At the r²SCAN+rVV10 level, the (111) facet of antifluorite potassium hexachloroplatinate(IV) (KCl3 termination above Pt, from the bulk band edges) shows an ionization energy of 7.0 eV.

At the HSE level, a substitutional Pb impurity at the Bi site (Pb_Bi) in Bi6MgO8(SO4)2 (C2) (direct coordinates 0.15 0.51 0.65, Wyckoff symbol 4c) shows a transition level above valence band (+1/-1) of 0.85 eV and a transition level below conduction band (+1/-1) of 3.45 eV.

According to r²SCAN+U, the (001) surface of La2Ni2O5 (C2/c) (ending in half a plane of O over half a plane of O and La2O, from the bulk band edges) has an electron affinity of 1.9 eV.

According to HSE, a substitutional O impurity at the As site complexed with a vacant As site (O_As–Va_As) in zinc-blende aluminum arsenide (F-43m) (remark: the host may rearrange around O_As–v_As(+2); O_As–v_As can rearrange into a lower defect) has a binding energy (positive if they attract) (Fermi level at the valence band's top) of -0.36 eV.

At the r²SCAN+rVV10 with HSE06 band edges level, antisite Te on the Cd sublattice (Te_Cd) in cubic cadmium telluride shows a unpaired electrons (charge +2) of 0.00, a unpaired electrons (charge +1) of 1, a unpaired electrons (charge 0) of 0.00, a unpaired electrons (charge -1) of 1 and a unpaired electrons (charge -2) of 0.00.

At the r²SCAN+rVV10 level, Ca4C3S (R3m) shows an exfoliation energy of 88.9 meV/Å², an exfoliation energy of 155 meV/atom, an exfoliation energy from a better stacking of 89.9 meV/Å², a layer states at Fermi level of 0.62 per eV per atom and a layer step in vacuum level of 0.04 eV.

According to DD-RSH-CAM, a native N interstitial (N_i) in Ba4TiN4 (P-1) has a transition level above valence band (+1/0) of 0.82 eV, a transition level below conduction band (+1/0) of 1.09 eV, a transition level above valence band (0/-1) of 1.25 eV and a transition level below conduction band (0/-1) of 0.67 eV.

According to r²SCAN, the (11-1) facet of M'-yttrium tantalate (P2/c) (O termination above 2 O) has a surface energy of 1.0 J/m².

At the r²SCAN level, a neutral vacant O site (Va_O) in bismuth selenite (P2_1/c) (Wyckoff position 4e at (0.41, 0.56, 0.34), O-rich limit) shows a formation energy of 2.2 eV.

At the r²SCAN with HSE06 band edges level, interstitial H (H_i) in LuBiO3 (C2/c) shows a transition level above valence band (+1/-1) of 3.09 eV and a transition level below conduction band (+1/-1) of 1.01 eV.

According to r²SCAN+U+rVV10, the (11-20) facet of rubidium nickel tribromide (P6_3/mmc) (half a layer of RbNiBr termination above Br) has an empty surface states below conduction bottom of 0.83 eV and a tensile surface stress averaged over directions of 0.1 N/m.

At the HSE level, a substitutional Tm impurity at the Ca site (Tm_Ca) in CaSc2TiO6 (R3) (remark: further charges may be stable; 4f levels left out) shows a transition level above valence band (+1/0) of 4.17 eV and a transition level below conduction band (+1/0) of 1.04 eV.

According to r²SCAN, the (130) facet of BaSbO2Cl (Cmcm) (Cl termination above SbO2) has a surface energy of 0.3 J/m².

At the HSE level, a substitutional Al impurity at the Sc site complexed with a vacant Sc site (Al_Sc–Va_Sc) in bixbyite scandia shows a binding energy (positive if they attract) (Al_Sc(0) + v_Sc(0) → Al_Sc–v_Sc(0)) of 0.43 eV and a binding energy (positive if they attract) (Al_Sc(0) + v_Sc(-3) → Al_Sc–v_Sc(-3)) of -0.16 eV.

According to HSE, F on Se's site in InAsSe3 (Cmc21) (site 4a at 0 0.42 0.32) (remark: further charges may be stable) has a transition level above valence band (+1/0) of 1.22 eV and a transition level below conduction band (+1/0) of 0.00 eV.

At the HSE level, a substitutional Ta impurity at the Mo site complexed with a vacant Mo site (Ta_Mo–Va_Mo) in 2H-molybdenum disulphide (P6_3/mmc) (remark: shallow levels aren't counted) shows a highest stable charge of 0 e.

At the HSE level, the (10-11) facet of thallium pyrovanadate (P-3m1) (2 O termination above Tl, from the bulk band edges) shows an electron affinity of 2.7 eV.

According to HSE, the (111) facet of RuGa2 (Fddd) (Ga termination above Ga and Ru, from the bulk band edges) has an ionization energy of 4.1 eV.

According to r²SCAN, the (10-10) facet of Ni7B3 (P6_3mc) (Ni termination above 2 Ni) has an outer atoms move out from slab middle (Ni) of -0.11 Å.

At the r²SCAN with HSE06 band edges level, Si on Al's site in CuAu-ordered GaAlAs2 (P-4m2) (in the growth that favours it most) shows a formation energy with Fermi level in mid gap of 0.35 eV.

According to HSE, a substitutional Zr impurity at the Hf site complexed with interstitial Cu (Zr_Hf–Cu_i) in monoclinic hafnia (P2_1/c) has a binding energy (positive if they attract) (Zr_Hf(0) + Cu_i(+3) → Zr_Hf–Cu_i(+3)) of 0.08 eV, a binding energy (positive if they attract) (Zr_Hf(0) + Cu_i(+2) → Zr_Hf–Cu_i(+2)) of 0.02 eV, a binding energy (positive if they attract) (Zr_Hf(0) + Cu_i(+1) → Zr_Hf–Cu_i(+1)) of 0.02 eV and a binding energy (positive if they attract) (Zr_Hf(0) + Cu_i(-1) → Zr_Hf–Cu_i(-1)) of 0.20 eV.

At the r²SCAN level, the (010) facet of BiHP4O12 (P-1) (H (out of HO) termination above O, O, P, O (out of HO) and PO) shows an outer atoms move out from slab middle (H) of -0.69 Å.

According to r²SCAN, the (101) facet of Hf4NiP (P4/mcc) (2 Hf termination above NiP) has a surface energy of 2.0 J/m².

At the HSE level, the (112) surface of Tl5Se2I (I4/mcm) (ending in half a plane of Tl over Tl, from the bulk band edges) shows an ionization energy of 4.0 eV.